Calculated properties

CsRaSe$_4$V (space group P2$_1$/m, no. 11) by r2SCAN+rVV10 → electrons per atom (filled shells, Cs 5p) 6.0, band centre from the valence band top (filled shells, Cs 5p) -7.82 eV, electrons per atom (filled shells, V 3d) 3.8, band centre from the valence band top (filled shells, V 3d) -2.20 eV, electrons per atom (filled shells, Se 4p) 4.8, band centre from the valence band top (filled shells, Se 4p) -1.83 eV
Cu$_2$GaNiSc$_4$ (space group R$\bar{3}$m, no. 166) by r²SCAN → electrons per atom (filled shells, Ga 4s) 1.3, band centre from the Fermi level (filled shells, Ga 4s) -6.63 eV, electrons per atom (filled shells, Ga 4p) 2.9, band centre from the Fermi level (filled shells, Ga 4p) -2.31 eV
Ga$_4$Sc$_2$Zr (space group I4/mmm, no. 139) by r²SCAN → electrons per atom (filled shells, Ga 4p) 2.3, band centre from the Fermi level (filled shells, Ga 4p) -2.83 eV
Cu$_2$Pd$_3$Zn$_4$ (space group C2/m, no. 12) by r²SCAN → electrons per atom (filled shells, Pd 4d) 9.6, band centre from the Fermi level (filled shells, Pd 4d) -3.20 eV, electrons per atom (filled shells, Cu 3d) 9.8, band centre from the Fermi level (filled shells, Cu 3d) -2.97 eV, electrons per atom (filled shells, Zn 3d) 10, band centre from the Fermi level (filled shells, Zn 3d) -7.53 eV
Cs$_3$LaPu$_2$S$_6$ (space group C2/m, no. 12) by r2SCAN+rVV10 → electrons per atom (filled shells, Pu 5f) 5.3, band centre from the valence band top (filled shells, Pu 5f) -0.67 eV, electrons per atom (filled shells, S 3p) 4.8, band centre from the valence band top (filled shells, S 3p) -2.65 eV
K4Zn2SnSi (space group Amm2) by r²SCAN → electrons per atom (filled shells, Sn 5p) 4.1, band centre from the valence band top (filled shells, Sn 5p) -1.21 eV, electrons per atom (filled shells, Si 3p) 4.0, band centre from the valence band top (filled shells, Si 3p) -1.38 eV
Co$_7$Ni$_3$ (space group Amm2, no. 38) by r²SCAN → electrons per atom (filled shells, Co 3d) 7.7, band centre from the Fermi level (filled shells, Co 3d) -2.99 eV, electrons per atom (filled shells, Ni 3d) 8.8, band centre from the Fermi level (filled shells, Ni 3d) -2.41 eV
BMoW (space group Fmmm, no. 69) by r²SCAN → electrons per atom (filled shells, W 5d) 4.8, band centre from the Fermi level (filled shells, W 5d) -3.42 eV, electrons per atom (filled shells, Mo 4d) 5.1, band centre from the Fermi level (filled shells, Mo 4d) -3.29 eV, electrons per atom (filled shells, B 2p) 2.5, band centre from the Fermi level (filled shells, B 2p) -4.52 eV